tetragonal (P42/nmc) HfO₂ co-doped with Y on 6.25% and Ce on 3.12% of the cation sites, with compensating vacancies on 1.56% of the O sites, unstressed, disorder represented by a single Hf₂₉Y₂CeO₆₃ quasirandom cell | HSE06 (remark: not checked against measurements; the tetragonal cell is distorted, and is tetragonal only on average) | calculated band-gap energy (counting any defect levels) 4.13 eV
layered hexagonal (held flat) GaN with Zn on 16.7% of the cation sites and Si on 16.7% of the cation sites, clamped to the wurtzite phase's (0001) plane at -2% biaxial strain, one quasi-random Ga32Zn8Si8N48 cell | HSE06 on r2SCAN+rVV10 geometries (remark: this method missed its lab check) | calculated band-gap energy (counting any defect levels) 2.63 eV
anion-doped polar o-ZrO₂ with 3.12% of the anion sites occupied by N and 1.56% of the O sites vacant as charge compensation, (111)-oriented film under 0% in-plane biaxial strain, Zr₃₂O₆₁N₂ cell, homogeneous switching through the tetragonal structure | HSE06 on r2SCAN+rVV10 geometries | calculated band-gap energy (at the transition state) 4.74 eV
zinc blende ZnO with Na on 8.33% of the cation sites and compensating vacancies on 4.17% of the O sites, stress-free, one quasi-random Zn44Na4O46 cell | HSE06 on r2SCAN+rVV10 geometries (remark: this method missed its lab check) | calculated band-gap energy (counting any defect levels) 2.24 eV
α-In₂Se₃-type monolayer of In₂SeTe₂ (Se-In-Te-In-Te from the bottom), polar initial geometry, 4-coordinated metal lower and 6-coordinated metal upper, then relaxed | PBEsol with spin-orbit coupling (remark: not checked against measurements; rough, as the gap is nearly or fully closed; another form is lower than the polar one) | calculated band-gap energy 0.06 eV
P42/nmc tetragonal ZrO₂, Ho on 12.5% of cation sites, compensating O vacancies on 3.12% of O sites, unstressed, disorder represented by a single Zr₂₈Ho₄O₆₂ quasirandom cell | r2SCAN+rVV10 (remark: not checked against measurements; 4f levels left out) | calculated band-gap energy (counting any defect levels) 4.42 eV
SnSSe (S-Sn-Se from the top) on GaSe in the AbbA CaB stacking, sites labeled bottom to top, uppercase for anions and lowercase for cations, strained to the same lattice parameter | HSE06 on r2SCAN+rVV10 geometries (remark: not checked against measurements) | calculated band-gap energy 1.31 eV
tin-doped wurtzite ZnO (2.08% of the cation sites) with 2.08% compensating cation vacancies, unstressed, disorder represented by a single Zn₄₆SnO₄₈ quasirandom cell | HSE06 on r2SCAN+rVV10 geometries (remark: this method missed its lab check) | calculated band-gap energy (counting any defect levels) 2.17 eV